- rhombohedral NaCa2GaCl6 (R3): r2SCAN+rVV10 basal-plane hole effective mass 7.8 mₑ, hole effective mass along [001] 3.2 mₑ
- monoclinic Ca2Ag7Al3 (P2/m): r2SCAN reflectance at 450 nm 49 %, reflectance at 550 nm 68 %, reflectance at 633 nm 73 %, reflectance at 650 nm 74 %
- tetragonal Nb2Ir9Cu (P4/mmm): r2SCAN number of electrons in occupied 4d states per Nb atom 4.1, occupied Nb 4d band center relative to the Fermi level -3.63 eV, number of electrons in occupied 5d states per Ir atom 7.9, occupied Ir 5d band center relative to the Fermi level -3.41 eV, number of electrons in occupied 3d states per Cu atom 9.7, occupied Cu 3d band center relative to the Fermi level -2.84 eV
- trigonal CdPtUO6 (P-31c): r2SCAN number of electrons in occupied 5f states per U atom 2.5, centroid of the occupied U 5f PDOS (E_VBM = 0) -2.49 eV, number of electrons in occupied 2p states per O atom 4.7, centroid of the occupied O 2p PDOS (E_VBM = 0) -3.29 eV
- triclinic BaCr2AsO10 (P-1): r2SCAN number of electrons in occupied 4p states per As atom 1.2, centroid of the occupied As 4p PDOS (E_VBM = 0) -5.07 eV, number of electrons in occupied 2p states per O atom 4.7, centroid of the occupied O 2p PDOS (E_VBM = 0) -2.25 eV
- orthorhombic Zr2CuAg (Pmma): r2SCAN unscreened Drude ħω_p 4.58 eV, lowest principal unscreened plasma frequency 4.25 eV, lowest plasmon excitation energy 13.67 eV, solar absorptance α_s (opaque) 43 %, luminous transmittance of a 10 nm thick film 16 %, width of the energy range where the principal components of Re ε differ in sign 0.00 eV
- triclinic KSmHP3O10 (P-1): r2SCAN minimum H–O interatomic distance 1.01 Å, minimum P–O interatomic distance 1.49 Å, minimum Sm–O interatomic distance 2.35 Å, minimum K–O interatomic distance 2.70 Å
- TlNpWO6 (C2/m): r2SCAN effective mass of holes at 18° to the ab-plane normal 0.94 mₑ, hole effective mass along b 6.5 mₑ
- trigonal NaTlSrF6 (P-31c): r2SCAN heat of formation -2.96 eV/atom
- monoclinic Al2Te2O7 (C2/c): HSE06 calculated E_g (direct) 4.24 eV, calculated electronic band gap E_g with SOC included 4.21 eV, calculated spin-orbit-corrected direct band-gap energy 4.22 eV
- rhombohedral ScMg2Au2Zn2 (R-3m): r2SCAN PDOS(E_F) of scandium 3d orbitals per eV per atom of Sc 1.13, PDOS(E_F) of gold 5d orbitals per eV per atom of Au 0.054, PDOS(E_F) of zinc 3d orbitals per eV per atom of Zn 0.008
- Y3Cu8In (R3m): r2SCAN PDOS(E_F) of yttrium 4d orbitals per eV per atom of Y 0.90, PDOS(E_F) of copper 3d orbitals per eV per atom of Cu 0.13, PDOS(E_F) of indium 5s orbitals per eV per atom of In 0.030, PDOS(E_F) of indium 5p orbitals per eV per atom of In 0.35
- monoclinic CsNpF5 (C2/c): HSE06 calculated E_g 4.11 eV
- tetragonal MgMn2Ga2 (P4/mbm): r2SCAN Mg-site V_zz -0.32 ×10²¹ V/m², asymmetry parameter of the electric field gradient at Mg 0.00, magnitude of the Mg quadrupole coupling constant 1.52 MHz, highest-frequency Mg NQR line 0.457 MHz, Mn-site V_zz -4.22 ×10²¹ V/m², asymmetry parameter of the electric field gradient at Mn 0.95
- LiLa2OsO6 (P21/c): r2SCAN elastic constant C11 204 GPa, elastic constant C12 77.7 GPa, elastic constant C13 85.2 GPa, elastic constant C22 122 GPa, elastic constant C23 71.3 GPa, elastic constant C33 200 GPa
- tetragonal Ta14Ni (P42/mnm): r2SCAN minimum Ta–Ta interatomic distance 2.62 Å, minimum Ta–Ni interatomic distance 2.63 Å